Calculated properties

- gas-phase ion-pair formation e⁻ + SiH2(SMe) → SiH(SMe)⁺ + H⁻ + e⁻: B2GP-PLYP-D3(BJ)//ωB97X-D3(BJ) (remark: not checked against measurements) 0 K thermochemical limit for the reaction 10.09 eV
- gas-phase ion-pair formation e⁻ + SiF(NHMe) → Si(NHMe)⁺ + F⁻ + e⁻: CCSD(T)//ωB97X-D3(BJ) (remark: not checked against measurements) 0 K thermochemical limit for the reaction 9.60 eV
- gas-phase dissociative ionization e⁻ + RhCp(CO)(SMe2) → RhCp(CO) + Me2S⁺ + 2 e⁻: ωB97M-V//ωB97X-D3(BJ) (remark: not checked against measurements; a ground state's spin is unsure) 0 K thermochemical limit for the reaction 10.23 eV
- ionizing electron–Si(NCO)2 collision in the gas phase that yields the Si(NCO) cation, a neutral NCO fragment and 2 free electrons: B2GP-PLYP-D3(BJ)//ωB97X-D3(BJ) (remark: not checked against measurements) 0 K thermochemical limit for the reaction 11.70 eV
- gas-phase electron-impact dissociative ionization TeHF + e⁻ → F⁺ + TeH + 2e⁻: r2SCAN-D4//ωB97X-D3(BJ) (remark: not checked against measurements) 0 K thermochemical limit for the reaction 20.88 eV
- H atom elimination from AsH2I upon gas-phase electron capture to leave the AsHI⁻ anion: PBE0-D3(BJ)//ωB97X-D3(BJ) (remark: not checked against measurements) 0 K thermochemical limit for the reaction 1.18 eV
- gas-phase dissociative ionization e⁻ + Ru(OMe) → Ru + OCH3⁺ (rearranged) + 2 e⁻: ωB97M-V//ωB97X-D3(BJ) (remark: not checked against measurements; an atom's spin-orbit lowering may be too small) 0 K thermochemical limit for the reaction 10.06 eV
- gas-phase electron-impact dissociative ionization CrO2Br + e⁻ → O⁺ + CrOBr + 2e⁻: CCSD(T)//ωB97X-D3(BJ) (remark: not checked against measurements; some of this molecule's thresholds have a large triples correction; spin-contaminated) 0 K thermochemical limit for the reaction 18.29 eV
- O⁻ formation from gaseous AsO2H by electron-induced ion-pair dissociation, leaving a rearranged As(O)H⁺ fragment: PBE0-D3(BJ)//ωB97X-D3(BJ) (remark: not checked against measurements) 0 K thermochemical limit for the reaction 10.28 eV
- gas-phase dissociative electron attachment e⁻ + Sn(O)Me2 → Sn(O)Me⁻ + CH3: PBE0-D3(BJ)//ωB97X-D3(BJ) (remark: not checked against measurements) 0 K thermochemical limit for the reaction 0.11 eV
- the gas-phase dissociative ionization e⁻ + SnMe2I2 → SnMe2I + I⁺ + 2 e⁻: ωB97M-V//ωB97X-D3(BJ) (remark: not checked against measurements) 0 K thermochemical limit for the reaction 13.06 eV
- dissociation of an isolated TaOF3 molecule into TaOF2 and F⁻ upon capture of a free electron: PBE0-D3(BJ)//ωB97X-D3(BJ) (remark: not checked against measurements) 0 K thermochemical limit for the reaction 3.20 eV
- gas-phase dissociative ionization e⁻ + InMe2(OAc) → InMe(OAc) + CH3⁺ + 2 e⁻: B2GP-PLYP-D3(BJ)//ωB97X-D3(BJ) (remark: not checked against measurements) 0 K thermochemical limit for the reaction 12.49 eV
- the gas-phase dissociative ionization e⁻ + (CF3)2C=CH2 → CF3CCH2 + CF3⁺ + 2 e⁻, parent molecule: hexafluoroisobutene: PBE0-D3(BJ)//ωB97X-D3(BJ) 0 K thermochemical limit for the reaction 13.41 eV
- EI fragmentation PO(OH) + e⁻ → [OH]⁺ + PO + 2e⁻ (gas phase): PBE0-D3(BJ)//ωB97X-D3(BJ) (remark: not checked against measurements) 0 K thermochemical limit for the reaction 17.61 eV
- gas-phase dissociative electron attachment e⁻ + GeMe(CF3) → Ge(CF3) + CH3⁻: ωB97M-V//ωB97X-D3(BJ) (remark: not checked against measurements) 0 K thermochemical limit for the reaction 2.78 eV
- the gas-phase dissociative ionization e⁻ + iPr-fmd → (CH3)2CHNCHN⁺ (rearranged) + iPr + 2 e⁻, parent molecule: the neutral radical of the N,N'-diisopropylformamidinato ligand: PBE0-D3(BJ)//ωB97X-D3(BJ) (remark: not checked against measurements) 0 K thermochemical limit for the reaction 9.50 eV
- gas-phase dissociative electron attachment e⁻ + Nb(NMe2)2 → Nb(NMe2)⁻ + NMe2: r2SCAN-D4//ωB97X-D3(BJ) (remark: not checked against measurements) 0 K thermochemical limit for the reaction 3.03 eV
- the gas-phase dissociative electron attachment e⁻ + CFBr → CF⁻ + Br: r2SCAN-D4//ωB97X-D3(BJ) (remark: not checked against measurements) 0 K thermochemical limit for the reaction 2.14 eV
- the gas-phase dissociative electron attachment e⁻ + LaBr2(NH2) → LaBr2 + NH2⁻: CCSD(T)//ωB97X-D3(BJ) (remark: not checked against measurements) 0 K thermochemical limit for the reaction 3.55 eV
- gas-phase dissociative ionization e⁻ + SeH(OEt) → SeH⁺ + OEt + 2 e⁻: CCSD(T)//ωB97X-D3(BJ) (remark: not checked against measurements; a structure keeps a stray imaginary mode) 0 K thermochemical limit for the reaction 11.95 eV
- gas-phase dissociative ionization e⁻ + GaMe2 → GaMe + CH3⁺ + 2 e⁻: B2GP-PLYP-D3(BJ)//ωB97X-D3(BJ) (remark: not checked against measurements) 0 K thermochemical limit for the reaction 11.15 eV
- the gas-phase dissociative ionization e⁻ + Sb(OMe) → Sb + OCH3⁺ (rearranged) + 2 e⁻: CCSD(T)//ωB97X-D3(BJ) (remark: not checked against measurements) 0 K thermochemical limit for the reaction 9.59 eV
- ion-pair production in the gas phase (e + VO(OH)2 → VO(OH)⁺ + OH⁻ + e): B2GP-PLYP-D3(BJ)//ωB97X-D3(BJ) (remark: not checked against measurements) 0 K thermochemical limit for the reaction 10.95 eV
- gas-phase dissociative ionization e⁻ + AlMe(PH3) → AlMe⁺ + PH3 + 2 e⁻: CCSD(T)//ωB97X-D3(BJ) (remark: not checked against measurements) 0 K thermochemical limit for the reaction 7.94 eV
- EI fragmentation Nb(SiH3)F4 + e⁻ → [SiH3]⁺ + NbF4 + 2e⁻ (gas phase): ωB97M-V//ωB97X-D3(BJ) (remark: not checked against measurements) 0 K thermochemical limit for the reaction 9.73 eV
- gas-phase dissociative ionization e⁻ + SiEt(OMe)2 → Si(OMe)2 + C2H5⁺ + 2 e⁻: r2SCAN-D4//ωB97X-D3(BJ) (remark: not checked against measurements) 0 K thermochemical limit for the reaction 9.87 eV
- gas-phase dissociative ionization e⁻ + SnMe2F2 → SnMe2F + F⁺ + 2 e⁻: r2SCAN-D4//ωB97X-D3(BJ) (remark: not checked against measurements) 0 K thermochemical limit for the reaction 22.66 eV
- EI fragmentation Co(CO)2 + e⁻ → [CO]⁺ + Co(CO) + 2e⁻ (gas phase): ωB97M-V//ωB97X-D3(BJ) (remark: not checked against measurements; the double hybrid and the other functionals disagree; spin-contaminated) 0 K thermochemical limit for the reaction 15.81 eV
- the gas-phase ion-pair formation e⁻ + BH2(NHMe) → BH2⁻ + NHMe⁺ (rearranged) + e⁻: ωB97M-V//ωB97X-D3(BJ) (remark: not checked against measurements; a ground state's spin is unsure) 0 K thermochemical limit for the reaction 11.58 eV
- gas-phase dissociative electron attachment e⁻ + BH2(OtBu) → BH(OtBu) + H⁻: B2GP-PLYP-D3(BJ)//ωB97X-D3(BJ) (remark: not checked against measurements) 0 K thermochemical limit for the reaction 3.80 eV
- Cl atom elimination from CrOCl3 upon gas-phase electron capture to leave the CrOCl2⁻ anion: ωB97M-V//ωB97X-D3(BJ) (remark: not checked against measurements; unsure, as CCSD(T) disagrees) 0 K thermochemical limit for the reaction -1.08 eV